DFT results

Formula, Symmetry, System, Functional, Remark, Result
RuAl, Pm-3m, "Mg migration by the vacancy mechanism, on Al's site, paired with a vacancy of Al, rich limits set by the pure elements or spontaneous vacancies, ignoring other compounds", RPBE on r²SCAN geometries, the same calculation in r2SCAN missed its lab check; a structure wasn't relaxed in its final electronic state; an upper bound; the vacancy wasn't relaxed in its final electronic state; diffusion in real samples may be far faster, activation energy of diffusion with equilibrium vacancies (Ru-rich) 5.13 eV; activation energy of diffusion with equilibrium vacancies (Al-rich) 6.40 eV
NiAl, Pm-3m, "Mg diffusion via vacancies, substitutional on the Ni site, paired with a Ni vacancy, chemical potentials limited by the elemental phases or spontaneous vacancy formation, competing compounds neglected", RPBE on r²SCAN geometries, the same calculation in r2SCAN missed its lab check; an upper bound; diffusion in real samples may be far faster, activation energy of diffusion with equilibrium vacancies (Ni-rich) 3.40 eV; activation energy of diffusion with equilibrium vacancies (Al-rich) 2.36 eV
MoN, Pnma, "Mo vacancy diffusion, self-diffusion, axes b < c < a, rich limits set by the pure elements or spontaneous vacancies, ignoring other compounds", optB86b-vdW on r²SCAN geometries, "the same calculation in r2SCAN missed its lab check; the perfect host can distort, which makes this less sure; a lower path may be missing; diffusion in real samples may be far faster", activation energy of diffusion with equilibrium vacancies (Mo-rich) 3.99 eV; activation energy of diffusion with equilibrium vacancies (N-rich) 2.91 eV
Ta, Im-3m, "Si migration by the vacancy mechanism, on Ta's site, paired with a vacancy of Ta", RPBE on r²SCAN geometries, the same calculation in r2SCAN missed its lab check on differences between solutes, activation energy of diffusion with equilibrium vacancies 3.26 eV; activation energy of diffusion at a fixed vacancy concentration 0.31 eV
NiSi, Pnma, "Mg diffusion via vacancies, Si sublattice, paired with V_Si, lattice parameters b < a < c, rich limits at the elemental references or the onset of spontaneous vacancy formation, other compounds not considered", r2SCAN, this method missed its lab check; an upper bound; diffusion in real samples may be far faster, activation energy of diffusion with equilibrium vacancies (Ni-rich) 2.16 eV; activation energy of diffusion with equilibrium vacancies (Si-rich) 3.11 eV
NbN, P-6m2, "Nb vacancy diffusion, self-diffusion, X-rich limits taken at the pure elements or where vacancies form spontaneously, without other compounds of the system", r2SCAN, this method missed its lab check; diffusion in real samples may be far faster, activation energy of diffusion with equilibrium vacancies (Nb-rich) 6.83 eV; activation energy of diffusion with equilibrium vacancies (N-rich) 4.17 eV
TiAl3, I4/mmm, "Ni diffusion via vacancies, substitutional on the Al site, paired with an Al vacancy, chemical potentials limited by the elemental phases or spontaneous vacancy formation, competing compounds neglected", PBEsol on r²SCAN geometries, the same calculation in r2SCAN missed its lab check; diffusion in real samples may be far faster, activation energy of diffusion with equilibrium vacancies (Ti-rich) 3.09 eV; activation energy of diffusion with equilibrium vacancies (Al-rich) 3.63 eV
Ti3SiC2, P63/mmc, "Cu migration by the vacancy mechanism, on Si's site, paired with a vacancy of Si", PBEsol on r²SCAN geometries, the same calculation in r2SCAN missed its lab check; diffusion in real samples may be far faster, activation energy of diffusion with equilibrium vacancies (against bulk Si) 3.35 eV
MoC, P-6m2, "Al diffusion via vacancies, substitutional on the C site, paired with a C vacancy, chemical potentials limited by the elemental phases or spontaneous vacancy formation, competing compounds neglected", optB86b-vdW on r²SCAN geometries, the same calculation in r2SCAN missed its lab check; an upper bound; diffusion in real samples may be far faster, activation energy of diffusion with equilibrium vacancies (Mo-rich) 3.60 eV; activation energy of diffusion with equilibrium vacancies (C-rich) 4.05 eV
W2C, P-31m, "Ni diffusion via vacancies, substitutional on the W site, paired with a W vacancy, chemical potentials limited by the elemental phases or spontaneous vacancy formation, competing compounds neglected", RPBE on r²SCAN geometries, the same calculation in r2SCAN missed its lab check; diffusion in real samples may be far faster, activation energy of diffusion with equilibrium vacancies (W-rich) 3.89 eV; activation energy of diffusion with equilibrium vacancies (C-rich) 3.84 eV